{"formula": "Al2CaSiO6", "sg": "Cc", "case": "Ce_Ca center", "xc": "r²SCAN with HSE06 band edges", "remark": "further charges may be stable", "zero phonon line (electron capture at charge +2) [eV]": 4.45, "relaxation energy (electron capture at charge +2) [eV]": 0.82, "mean phonon energy (electron capture at charge +2) [meV]": 95, "lower bound on the Huang Rhys factor (electron capture at charge +2)": 8.6, "classical barrier to nonradiative capture (electron capture at charge +2) [eV]": 4.02, "emission peak if radiative (electron capture at charge +2) [eV]": 3.63}
{"formula": "ScGe2", "sg": "Cmcm", "case": "(021) face, top layer Ge, then Ge and Sc", "xc": "DFT-r2SCAN", "outer atoms move out from slab middle (Ge) [Å]": 0.01}